Calculated properties

crystal, system, theory, remark, result
Σ3 (111)[1-10] symmetric tilt grain boundary in bcc Mo, "elongated normal to the grain boundary at 0 K with transverse dimensions constrained, 30-site bicrystal of least width 4.5 Å, boundaries separated by 14 Å, 450 eV plane-wave cutoff, strain based on the clean bicrystal's length, positive values tensile", r²SCAN, not fully relaxed, normal stress σn (ε = 22.5%) 25.2 GPa; normal stress σn (ε = 24%) 24.1 GPa
substitutionally Se-doped Σ5 (310)[001] symmetric tilt GB in fcc Cu, "1 Se atom per 0.20 nm² of GB, loaded normal to the GB at 0 K, lateral dimensions fixed, 40-site bicrystal, minimum width 3.6 Å, GB spacing 12 Å, strain relative to the clean bicrystal length, tension positive", GGA-PBEsol, not fully relaxed, normal stress σn (ε = 14.25%) 8.7 GPa; normal stress σn (ε = 15%) 8.5 GPa